HSE06 gives a Hf atom (bonded to 5 O at 1.94 to 2.29 Å and 1 N at 2.19 Å; 1.7 Å into the amorphous HfO2 from the SiO2/HfO2 interface nearest the channel's upper face) in a stack of HfO₂ on Si(001) with a nitrided SiO₂ interfacial layer (remark: one small model of the interface) an intrinsic-atomic-orbital (IAO) charge of Hf (ground state) of 1.58 e.